TASK run on ordered Sr1.25Ca0.75Si (Pm, no. 6), Vac_Sr^0 (site 1 of 5), simulation box of 24 atoms (remark: doubtful: differences from other cells or methods may come from unequal k-meshes, smearings or other settings) finished: largest spin moment on one atom = 0.194 μB
r²SCAN+D3(BJ)-ATM run on CuZrF6 (C2/m, no. 12), (001) facet, film thickness 12.4 Å finished: largest spin moment on one atom = 0.833 μB